Computed values

At the r2SCAN+SOC level, MnCu4Au (F-43m) shows a magnetic anisotropy constant of -0.20 MJ/m³ and a magnetic anisotropy energy of -0.097 meV per magnetic atom.

At the r2SCAN+SOC level, TiVAs2 (P-3m1) shows a magnetic anisotropy constant of 0.086 MJ/m³ and a magnetic anisotropy energy of 0.037 meV per magnetic atom.